Calculated properties

Li₅SnP₃ (C2/c) / r2SCAN meta-GGA / total magnetic moment per atom 0.0 μB per atom
Sr₈Pd₂₃TaO₃₂ (Imm2) / r2SCAN meta-GGA / density 7.90 g/cm^3 / E_compound − E_competing phases 76 meV per atom / cohesive energy E_c 4.61 eV/atom / D(E_F) 0.18 per eV per atom